Simulation summary

r2SCAN run on Ru2Al3 (space group I4/mmm), Ga on Ru's site finished: Ga site moment, m(Ga) = 0 Bohr magnetons, V_rel = 4.3 Å3, shortest gallium-aluminum distance = 2.66 Å, shortest gallium-ruthenium distance = 2.75 Å